Simulation summary

Calculations on the Ta(Al) defect in Al [Fm-3m, no. 225] with GGA-PBEsol (remark: this method missed its lab check) yield a relaxation volume of -0.2 Å3, a formation energy sensitivity to equibiaxial tensile strain in the (111) plane, ∂E_form/∂ε of 1 meV/% and a strain derivative of the defect formation energy under uniaxial tension along [100] of 0 meV/%. Calculations on the gas-phase ion-pair formation e⁻ + TaCl2(NMe2) → TaCl2⁻ + NMe2⁺ + e⁻ with r2SCAN-D4//ωB97X-D3(BJ) (remark: not checked against measurements; a ground state's spin is unsure; the ion is taken intact, though it has a lower isomer) yield a minimum energy thermochemically required for the reaction at 0 K of 11.32 eV.